Crystal & Space group & Theory & Total magnetic moment per atom [μ_B/atom] \\
\hline
CaSb2Te4 & No. 166 & HSEsol & 0.00 \\
Ti2VO5 & Cm & r²SCAN+U & 0.25 \\